Compound, Case, Method, Remark, Result
a-TiO2 with a surface OH coverage of 4.1 per nm², "reaction O-H* + Hf(NMe2)4 → O-Hf(NMe2)3* + HNMe2 (Hf(NMe2)4 = tetrakis(dimethylamido)hafnium) at a full inhibitor layer of trimethoxy(propyl)silane (bound by Si(nPr)(OMe)3 + H* → SiC5H13O2* + CH4O; 2.0 per nm²), 1.46 nm² of surface per supercell", r2SCAN+rVV10, not checked against measurements; one patch of a glass that a learned potential made; other bonds change too, reaction energy (from the separated reactants to the adsorbed products) -1.65 eV; reaction energy (from the separated reactants to the separated products) -0.86 eV
"amorphous Si3N4 with F and NH surface densities of 4.3 and 4.3 nm⁻², respectively", "etch step (*N)SiF3 + F2(g) → *NF + SiF4(g) (F2 breaking the last Si-N back bond; once the site has reacted with 2 HF), surface Si with pre-reaction bonds to F of 1.57, 1.58 and 1.58 Å and to N of 1.67 Å, of which the 1.67 Å one breaks, lateral cell area 1.16 nm²", HSE06-D3(BJ)//r2SCAN+rVV10, "not checked against measurements; its edge-sharing tetrahedra may be unusually reactive; one patch of a glass that a learned potential made; one site of one small amorphous model; the surface is metastable, as it has a lower form", reaction energy (from the separated reactants to the separated products) -2.73 eV
the reaction Al(CH3CH(CH2)CH3)3Br* → Al(CH3CH(CH2)CH3)3* + Br* on Al/Sc-terminated Al3Sc(111), -, RPBE//rev-vdW-DF2, this method puts whole depositions too far uphill, reaction energy (each species adsorbed separately) -0.37 eV
bare Ru(0001), "reaction NMe3 → C3H8N* + H* (by C-H scission; NMe3 = trimethylamine), 1.01 nm² cell", rev-vdW-DF2//r2SCAN+rVV10, not checked against measurements, "reaction energy (from the separated reactants to the adsorbed products, with the surface annealed) -1.65 eV"
bare W(110) slab, "reaction [C5H4N]* + HfCp2Me2 → Me* + [C5H4N]Hf(C5H5)2Me* (HfCp2Me2 = bis(cyclopentadienyl)dimethylhafnium) at a full inhibitor layer of pyridine (bound by pyridine → C5H4N* + ½ H2; 4.7 per nm²), less one molecule per cell,, 1.48 nm² of surface per supercell", r2SCAN+rVV10, not checked against measurements, reaction energy (from the separated reactants to the adsorbed products) -0.57 eV
bare Cu(111) slab, "reaction [C5H9O2]* + Hf(NMe2)4 → NMe2* + [C5H9O2]Hf(NMe2)3* (Hf(NMe2)4 = tetrakis(dimethylamido)hafnium) at a full inhibitor layer of pivalic acid (bound by tBuCOOH → C5H9O2* + ½ H2; 3.4 per nm²), less one molecule per cell,, 1.48 nm² of surface per supercell", r2SCAN+rVV10, "not checked against measurements; a product has no bond to the surface, and might desorb", reaction energy (from the separated reactants to the adsorbed products) -1.57 eV
CO_ads → C_ads + O_ads on Rh(111) (C precoverage = 4.0 nm⁻²), slab area 1.01 × 10⁻¹⁴ cm² per cell, r2SCAN+rVV10//rev-vdW-DF2, not checked against measurements; the slab's lower magnetic state isn't used, reaction energy (each species adsorbed separately) 1.62 eV
the reaction Si(CH3)(OC(CH3)(CHC(CH3)(O)))* → acac* + SiCH3* on Ir(111), acac: acetylacetonate, rev-vdW-DF2, not checked against measurements, reaction energy (each species adsorbed separately) 0.21 eV
conversion of adsorbed CCHCHCHCHCC and adsorbed oxygen into adsorbed CCHCHCCHCC and adsorbed OH on Mo(110), -, optB88-vdW//rev-vdW-DF2, not checked against measurements, reaction energy (each species adsorbed separately) 0.84 eV
α-cristobalite SiO2(101) with 4.9 NH2 per nm², "reaction NH2* + BuSH → SBu* + NH3 (BuSH = butanethiol), 1.63 nm² cell", ωB97M-V//r2SCAN+rVV10 with a CCSD(T) cluster correction, "not checked against measurements; the gaseous product is hardly bound there; the slab has a lower form; the surface is metastable, as it has a lower form", reaction energy (from the separated reactants to the adsorbed products) 0.15 eV
a-Si2N2O, "reaction Si-O + H2O → Si-OH + H-O of one molecule with one Si-O bond, r(Si–O) = 1.67 Å, θ(Si–O–Si) = 89°, one bond selected for low E_product, attacked Si CN = 2 (O) + 2 (N), leaving O CN = 2 (Si)", r2SCAN+rVV10, this method missed its lab check on reaction energies; a learned potential made the glass; other bonds change too, "reaction energy (from the free gas and the empty glass, negative if favourable) -0.92 eV"
dissociation of adsorbed SiI4 into SiI3* and I* on Si-terminated NiSi2(111), -, optB88-vdW//rev-vdW-DF2, not checked against measurements; an adsorbate has partly split, reaction energy (each species adsorbed separately) -1.17 eV
amorphous Ta2O5 with 4.7 OH per nm², "reaction [C2H5O]* + HfCl4 → Cl* + [C2H5O]HfCl3 at a full inhibitor layer of ethanol (bound by EtOH + OH* → C2H5O* + H2O; 4.7 per nm²), 1.27 nm² cell", r2SCAN+rVV10, not checked against measurements; one patch of a glass that a learned potential made; the slab has a lower form, reaction energy (from the separated reactants to the separated products) 0.06 eV
"silicon (100) surface, 2×1 dimer reconstruction, with one chlorine atom on each dimer atom", "reaction Cl* + B2H6 → H* + B2H5Cl, 1.18 nm² of surface per supercell", optB88-vdW//r2SCAN+rVV10, not checked against measurements, reaction energy (from the separated reactants to the adsorbed products) -0.05 eV; reaction energy (from the separated reactants to the separated products) 0.31 eV; desorption energy of the gaseous product 0.36 eV
reaction Al(CH3)(Cp)* → Al(CH3)* + (Cp)* on Al-terminated Al3Ti(110), -, rev-vdW-DF2, this method puts whole depositions too far uphill, reaction energy (each species adsorbed separately) -0.05 eV
the reaction CH3C(CH2)CH3* → CH3C(CH)CH3* + H* on Mo/N-terminated β-Mo2N(001), -, RPBE//rev-vdW-DF2, not checked against measurements, reaction energy (each species adsorbed separately) 0.09 eV